* V2MoCr (Fm-3m), (110) surface, 10.5 Å film: r²SCAN density of states within about 0.2 eV of the Fermi level 0.982 states/eV per atom
* (100) BaNiGa3 surface (I4mm), slab thickness = 6.6 Å: r²SCAN+rVV10 density of states within about 0.2 eV of the Fermi level 0.686 states/eV per atom
* (10-10) Ca5ZnPb3 surface (P63/mcm), slab thickness = 8.1 Å: HSE06 density of states within about 0.2 eV of the Fermi level 0.707 states/eV per atom
* (110) RhBi4 surface (P4/nbm), slab thickness = 6.6 Å: LDA density of states within about 0.2 eV of the Fermi level 0.433 states/eV per atom
* (11-20) LaCo2 surface (P6/mmm), slab thickness = 9.7 Å: r²SCAN density of states within about 0.2 eV of the Fermi level 0.683 states/eV per atom, spin polarisation near the Fermi level -32.56 %, largest spin moment on one atom 1.756 μB
* (100) AgCu4Al2 surface (I4/mmm), slab thickness = 7.5 Å: r²SCAN+D3(BJ)-ATM density of states within about 0.2 eV of the Fermi level 0.285 states/eV per atom
* Ta3S4 (P63/m), (0001) surface, 8.3 Å film: HSE06 density of states within about 0.2 eV of the Fermi level 0.378 states/eV per atom
* (111) La6In2N surface (Fm-3m), slab thickness = 17.5 Å: LDA density of states within about 0.2 eV of the Fermi level 1.087 states/eV per atom